DFT results

formula & system & functional & in-plane strain perpendicular to the loading direction [%] \\
\hline
HfNbS4 & isolated sheet, uniaxial strain of +1.2% parallel to the shortest primitive vector & GGA-PBEsol & -0.235 \\
HfTaSe4 & isolated sheet, +2% in-plane uniaxial strain perpendicular to the shortest lattice vector & GGA-PBE & -0.341 \\
Ge2PBr & sheet, -2.4% uniaxial strain along a shortest lattice vector & GGA-PBE & 0.799 \\
ordered W0.5Mo0.5S2 & isolated sheet, +0.75% in-plane uniaxial strain perpendicular to the shortest lattice vector & GGA-PBEsol & -0.157 \\
ordered Hf0.5Ti0.5STe0.25Se0.75 & isolated sheet, uniaxial strain of +1.5% parallel to the shortest primitive vector & r²SCAN & -0.330 \\
TiSTe & isolated sheet, +0.75% in-plane uniaxial strain perpendicular to the shortest lattice vector & GGA-PBEsol & -0.132 \\
YCI & isolated sheet, uniaxial strain of +2% parallel to the shortest primitive vector & GGA-PBE & -0.311 \\
SnPt2S2Te3Se & isolated sheet, uniaxial strain of -2.4% parallel to the shortest primitive vector & r²SCAN & 0.600 \\
W2S3Se & sheet, +1.5% uniaxial strain along a shortest lattice vector & GGA-PBEsol & -0.305 \\
MoO3 & isolated sheet, -0.5% in-plane uniaxial strain perpendicular to the shortest lattice vector & GGA-PBE & 0.068 \\